Calculated properties

Within rev-vdW-DF2, an adlayer of atomic Zn on Mo(110) (1.12 nm² cell) (remark: not checked against measurements; lies above a mixture of thinner and denser layers in rev-vdW-DF2) is found to have a coverage-averaged adsorption energy at 2.7/nm², per adsorbate, negative when stable of -1.57 eV, a coverage-averaged adsorption energy at 5.3/nm², per adsorbate, negative when stable of -1.66 eV, a coverage-averaged adsorption energy at 8.0/nm², per adsorbate, negative when stable of -1.71 eV and a coverage-averaged adsorption energy at 10.7/nm², per adsorbate, negative when stable of -1.76 eV.

1,3-cyclohexadiene on Ru(0001) (1.02 nm² cell, chd: 1,3-cyclohexadiene) was studied in r²SCAN+rVV10//rev-vdW-DF2 (remark: not checked against measurements), where its coverage-averaged adsorption energy at 2.0/nm², per adsorbate, negative when stable equals -2.66 eV and its coverage-averaged adsorption energy at 2.9/nm², per adsorbate, negative when stable equals -2.48 eV.

Within r²SCAN+rVV10//rev-vdW-DF2, Al-terminated Al3Ta(110) with an adlayer of NO (1.4 nm² cell) (remark: not checked against measurements; at best metastable in rev-vdW-DF2) is found to have a coverage-averaged adsorption energy at 2.9/nm², per adsorbate, negative when stable of -2.56 eV.

Al-terminated Al3Ti(110) with an adlayer of AlF (1.4 nm² cell) was studied in rev-vdW-DF2 (remark: not checked against measurements), where its coverage-averaged adsorption energy at 0.7/nm², per adsorbate, negative when stable equals -1.86 eV, its coverage-averaged adsorption energy at 2.1/nm², per adsorbate, negative when stable equals -1.91 eV, its coverage-averaged adsorption energy at 6.4/nm², per adsorbate, negative when stable equals -1.93 eV and its coverage-averaged adsorption energy at 8.6/nm², per adsorbate, negative when stable equals -1.93 eV.

Within rev-vdW-DF2, an adlayer of tmeda on Si-terminated CoSi2(111) (1.49 nm² cell, tmeda: tetramethylethylenediamine) (remark: not checked against measurements; lies above a mixture of thinner and denser layers in rev-vdW-DF2) is found to have a coverage-averaged adsorption energy at 2.0/nm², per adsorbate, negative when stable of -1.30 eV.

Within optB88-vdW//rev-vdW-DF2, adsorbed NO on the (111) surface of iridium (1.03 nm² cell) (remark: lies above a mixture of thinner and denser layers in rev-vdW-DF2) is found to have a coverage-averaged adsorption energy at 12.6/nm², per adsorbate, negative when stable of -1.82 eV and a coverage-averaged adsorption energy at 13.6/nm², per adsorbate, negative when stable of -1.69 eV.

Within r²SCAN+rVV10//rev-vdW-DF2, CH3 on RhAl(110) with mixed Al/Rh termination (1.01 nm² cell) (remark: not checked against measurements; the surface itself rearranges; a forced packing, past saturation; may be far too high, as forms that rebuild the surface were set aside) is found to have a coverage-averaged adsorption energy at 12.9/nm², per adsorbate, negative when stable of -0.88 eV.

an adsorbed layer of NH3 on Si-terminated C54-TiSi2(111) (1.36 nm² cell) was studied in rev-vdW-DF2 (remark: not checked against measurements), where its coverage-averaged adsorption energy at 0.7/nm², per adsorbate, negative when stable equals -0.69 eV, its coverage-averaged adsorption energy at 2.9/nm², per adsorbate, negative when stable equals -0.52 eV and its coverage-averaged adsorption energy at 4.4/nm², per adsorbate, negative when stable equals -0.41 eV.